| Formula | Symmetry | Case | Method | Remark | Result |
|---|---|---|---|---|---|
| HfZr3N4 | P-3m1 | - | DFT (PBEsol) | - | density of states within about 0.4 eV of the Fermi level 0.259 states/eV per atom |
| orthorhombic B₃PAs₂ | Imm2 | - | HSE06@PBE | - | calculated band gap 1.8 eV |
| Bi₂SSeTe | - | 2D sheet, +0.75% in-plane biaxial strain | HSE03 | - | calculated smallest direct gap 1.764 eV |
| tetragonal ordered HgSe₀.₈Te₀.₂ | I4̄m2 | under uniaxial strain of -1% in the [001] direction | DFT (PBEsol) | - | volume 30 Å³ per atom |
| SnSeO5 | Pnma | - | HSEsol | - | calculated smallest direct gap 1.136 eV |
| rhombohedral MgReAs₂ | R3m | - | PET-OMAD-S (machine-learned potential) | - | volume 23 Å³ per atom |
| rhombohedral TiBiO₃ | R3̄ | - | optB88-vdW | doubtful | hole mass (harmonic mean over directions) 1.735 m_e |
| trigonal CuBiSbCl | P3m1 | at a pressure of 0.5 GPa | DFT (LDA) | - | calculated smallest direct gap 0.689 eV |
| orthorhombic NbCd | Pmma | - | DFT (PBEsol) | - | density of states within about 0.2 eV of the Fermi level 0.779 states/eV per atom; mean Fermi velocity 3.833 10⁵ m/s |
| cubic Si₃C₅ | P4̄3m | (001) biaxial strain, ε = -1.5% | DFT (PBE) | - | density 3.301 g/cm³; mean distance to the nearest neighbour 1.732 Å; shortest distance from C to its first shell of neighbours 1.653 Å; longest distance from C to its first shell of neighbours 1.865 Å; strain normal to the (001) plane 0.848 % |
| tetragonal FeCo₃PtNi₃ | P4̄m2 | under uniaxial strain of +1.6% in the [001] direction, other dimensions fixed | MACE-MPA-0 (machine-learned potential) | - | energy relative to the unstrained cell 2.642 meV/atom; uniaxial stress, positive in tension 4.424 GPa |
| monoclinic MgCd₃Zn₃O₇ | Cm | under uniaxial strain of +1.6% in the [001] direction | PBE0@PBE | - | calculated band gap 2.4 eV |
| monoclinic Fe₇Ni | C2/m | - | PET-OMat-S (machine-learned potential) | - | formation energy 0.0 eV per atom |
| CdZnS2 | P3m1 | - | DFT (PBE) | - | lattice constant a 4.007 Å; lattice constant c 6.629 Å; density 4.359 g/cm³; mean distance to the nearest neighbour 2.411 Å; shortest distance from Zn to its first shell of neighbours 2.350 Å; longest distance from Zn to its first shell of neighbours 2.422 Å |
| orthorhombic ordered LiCl₀.₈Br₀.₂ | Immm | at a pressure of 2.5 GPa | DFT (PBEsol) | - | lattice constant a 3.553 Å; lattice constant b 5.034 Å; lattice constant c 17.77 Å; density 2.679 g/cm³; mean distance to the nearest neighbour 2.473 Å; shortest distance from Br to its first shell of neighbours 2.517 Å |
| monoclinic RbLaHfZrO₆ | Cm | shear strain of +4.5% between the [010] and [001] directions | HSE06@PBE | - | calculated smallest direct gap 5.484 eV |